DFT results

formula, symmetry, system, theory, result
CsO4Br, I41/amd, "neutral O vacancy, 24-atom cell, from the pure elements", PBEsol, E_form -0.50 eV
TiS2, -, sheet, PBEsol, work function Φ 5.76 eV
orthorhombic AlGaSiO₅, Cmc2₁, -, r2SCAN, ω_max(Γ) of the simulation cell 961.2 1/cm; Al₂SiO₅–Ga₂SiO₅ mixing energy (Cmcm endmembers as reference) 4.004 meV atom⁻¹
YCuSTe, P21/c, "(010) surface, 11.0 Å film", vdW-DF, conduction band minimum below the vacuum level 4.52 eV